| Crystal | Symmetry | Case | Method | Result |
|---|---|---|---|---|
| MgZn2SSe2 | Imm2, no. 44 | point defect As_Se (next to 4 Zn), sublattice concentration 1/10 | r2SCAN meta-GGA | a 3.940 Å; cell length b 4.030 Å; unit cell dimension c 17.19 Å; avg. dopant–NN distance (4 neighbors) 2.433 Å; ΔV/V (per-atom volumes) 0.027 % |
| InAlPSb | Pmm2, no. 25 | point defect Pb_In (site 3 of 3), sublattice concentration 1/6 | HSE06 hybrid DFT | calculated HOMO-LUMO gap 0.000 eV |